Computed values

PBEsol+DMFT at 600 K with a fixed double counting, paramagnetic run on Zr₂Ni₂In intermetallic (No. 127) finished: paramagnetic DMFT band gap = 0.0 eV, effective mass enhancement from dynamical mean-field theory = 1.08, Sommerfeld coefficient γ per formula unit from DMFT = 7.8 mJ/(mol K²), largest equal-time local moment along one axis in DMFT = 1.03 μB, largest long-lived local moment of the paramagnet along a single axis from dynamical mean-field theory = 0.04 μB
r2SCAN+DMFT at 600 K with a fixed double counting, paramagnetic run on MnGa2 (P4/mmm), double counting: fixed, bands: r2scan, kelvin: 600 finished: paramagnetic DMFT band gap = 0.0 eV, largest long-lived local moment of the paramagnet along a single axis from dynamical mean-field theory = 2.50 μB, largest equal-time local moment along one axis in DMFT = 2.99 μB
PBEsol+DMFT at 600 K with a fixed double counting, paramagnetic run on Ti₃Zn intermetallic (No. 221) finished: paramagnetic DMFT band gap = 0.0 eV, effective mass enhancement from dynamical mean-field theory = 1.27, Sommerfeld coefficient γ per formula unit from DMFT = 12.0 mJ/(mol K²), largest equal-time local moment along one axis in DMFT = 1.72 μB, largest long-lived local moment of the paramagnet along a single axis from dynamical mean-field theory = 0.27 μB
PBEsol+DMFT at 600 K with a fixed double counting, paramagnetic run on Sc₄FeAl₃ intermetallic (No. 123) finished: paramagnetic DMFT band gap = 0.0 eV, effective mass enhancement from dynamical mean-field theory = 1.10, Sommerfeld coefficient γ per formula unit from DMFT = 9.4 mJ/(mol K²), largest equal-time local moment along one axis in DMFT = 1.73 μB, largest long-lived local moment of the paramagnet along a single axis from dynamical mean-field theory = 0.30 μB
r2SCAN+DMFT at 600 K with a fixed double counting, paramagnetic run on GdFeAl₄ intermetallic (No. 11), double counting: fixed, bands: r2scan, kelvin: 600 finished: paramagnetic DMFT band gap = 0.0 eV, effective mass enhancement from dynamical mean-field theory = 1.37, Sommerfeld coefficient γ per formula unit from DMFT = 11.7 mJ/(mol K²), long-time local moment from DMFT = 0.46 μB, instantaneous local moment (DFT+DMFT) = 1.716 μB
PBEsol+DMFT at 600 K with a fixed double counting, paramagnetic run on TaFeSi (tantalum iron silicide) (No. 62) finished: paramagnetic DMFT band gap = 0.0 eV, effective mass enhancement from dynamical mean-field theory = 2.14, Sommerfeld coefficient γ per formula unit from DMFT = 21.3 mJ/(mol K²), largest equal-time local moment along one axis in DMFT = 1.90 μB, largest long-lived local moment of the paramagnet along a single axis from dynamical mean-field theory = 0.92 μB
PBEsol+DMFT at 600 K with a fixed double counting, paramagnetic run on CaYMn₄Ge₄ (calcium yttrium manganese germanide) (No. 123) finished: paramagnetic DMFT band gap = 0.0 eV, largest equal-time local moment along one axis in DMFT = 3.36 μB, long-time local moment from DMFT = 3.11 μB
PBEsol+DMFT at 600 K with a fixed double counting, paramagnetic run on ZrMn₆Si₆ (zirconium manganese silicide) (No. 191), double counting: fixed, bands: pbesol, kelvin: 600 finished: paramagnetic DMFT band gap = 0.0 eV, effective mass enhancement from dynamical mean-field theory = 3.12, Sommerfeld coefficient γ per formula unit from DMFT = 154.2 mJ/(mol K²), largest long-lived local moment of the paramagnet along a single axis from dynamical mean-field theory = 1.37 μB, largest equal-time local moment along one axis in DMFT = 2.31 μB